DFT results

We ran DFT-r2SCAN on V3O4 (I4/mmm) and found that its density ρ is 5.28 g/cc, its energy relative to competing phases is 78 meV per atom, its atomization energy per atom is 6.10 eV/atom and its DOS at E_F is 0.57 per eV per atom.

When chalcopyrite CuGaTe2 is calculated with r2SCAN+rVV10, the density ρ is 6.00 g/cc, the energy relative to competing phases is -33 meV per atom and the atomization energy per atom is 3.36 eV/atom. When it is measured, the density is 5.99 g/cm³ (chalcopyrite) and the cohesive energy is 3.239 eV per atom (heat of atomization).